First-principles data

We ran DFT-r2SCAN on a Zn atom (bonded to 4 O at 1.92 to 2.02 Å) in In-Zn-O in the amorphous phase (In:Zn at. ratio 1:2) (quenched structure 6, no defects) (remark: such values missed their lab check; a learned potential made the glass) and found that its quadrupole coupling C_Q of ⁶⁷Zn is -15.5 MHz and its field-gradient asymmetry η is 0.58.

We ran HSE06 on r2SCAN geometries on a Zn atom (neighbours O at 1.95, 1.96 and 2.04 Å; H at 1.68 Å; nearest metal Zn at 2.97 Å; 1.68 Å from the defect) at an O vacancy holding two H (charge +2; as one H on metal and a hydroxyl; the missing O was bonded to 2 In and 2 Zn; nearest metals Zn at 1.8 Å, In at 2.4 Å, In at 2.4 Å, Zn at 2.8 Å and Zn at 3.6 Å) in In-Zn-O in the amorphous phase (In:Zn at. ratio 1:5) (remark: such values missed their lab check; a learned potential made the glass) and found that its quadrupole coupling C_Q of ⁶⁷Zn is 15.6 MHz and its field-gradient asymmetry η is 0.52.

When a Zn atom (bonded to 4 O; 2.56 Å from the defect) at an O vacancy holding two H (charge +2; as one H on metal and a hydroxyl; the missing O was bonded to 4 Zn; nearest metals Zn at 1.9 Å, Zn at 1.9 Å, Zn at 2.3 Å, Zn at 2.9 Å and Zn at 3.1 Å) in amorphous Ga-Zn oxide (Ga:Zn = 1:5) is calculated with LAK on r2SCAN geometries (remark: such values missed their lab check; a learned potential made the glass), the quadrupole coupling C_Q of ⁶⁷Zn is 25.4 MHz.

When a Zn atom (bonded to 4 O; 3.24 Å from the defect) at an O vacancy with one H 2.2 Å away (charge -1; as H on metal; the missing O was bonded to 1 Ga and 3 Zn; the metals nearest to the vacant site are Ga at 1.5 Å, Zn at 1.7 Å, Zn at 1.8 Å, Zn at 2.0 Å and Ga at 3.3 Å) in Ga-Zn-O in the amorphous phase (Ga:Zn at. ratio 1:1) is calculated with LAK on r2SCAN geometries (remark: such values missed their lab check; a learned potential made the glass; metals trap two of the electrons), the quadrupole coupling C_Q of ⁶⁷Zn is -31.7 MHz.